First-principles data

La2Co4Cu5Ag (C2/m)
functional: r²SCAN
formation energy: -0.05 eV/atom

Y₂Sc₂ZrP₃ (P2₁/c)
functional: r²SCAN
remark: the magnetic order is undecided
largest atomic moment: 0.15 μB
magnetisation: 0.00 T
size of the spin polarisation at Fermi level: 0.00 %
lead of parallel spins over the best other order: -3 meV per magnetic atom

wurtzite AlAs (P6₃mc)
functional: r²SCAN
density: 3.70 g/cm³
energy above competing phases: 6 meV/atom
cohesive energy: 3.85 eV/atom
measured: AlAs (zincblende, F-43m): density = 3.76 g/cm³ (calculated from lattice parameter), cohesive energy = 774 kJ/mol (heat of atomization at 298 K, from thermochemical data)

Ag₂IrWO₆ (P2₁/m)
functional: r²SCAN
magnetic moment: 0.00 μB/atom